Within r2SCAN+rVV10, ordered Mg0.75Cd0.25Po in P-43m is found to have an EFG asymmetry parameter η at the Po site of 0.00. Within r2SCAN+rVV10, AsSF in P21/m is found to have an avg. Bader charge (As) of 1.26 e, an avg. Bader charge (S) of -0.54 e and an avg. Bader charge (F) of -0.72 e. RbYMnTe3 in Cmcm was studied in r2SCAN+rVV10, where its d_NN(Mn–Te) equals 2.69 angstrom, its d_NN(Y–Te) equals 3.09 angstrom and its d_NN(Rb–Te) equals 3.65 angstrom. LaIn2 in P6/mmm was studied in r²SCAN, where its ε_2 at 0.5 eV excluding the intraband (Drude) term equals 28, its ε_2 at 0.75 eV excluding the intraband (Drude) term equals 31, its ε_2 at 1 eV excluding the intraband (Drude) term equals 28, its ε_2 at 1.25 eV excluding the intraband (Drude) term equals 31, its ε_2 at 1.5 eV excluding the intraband (Drude) term equals 33 and its ε_2 at 2 eV excluding the intraband (Drude) term equals 19.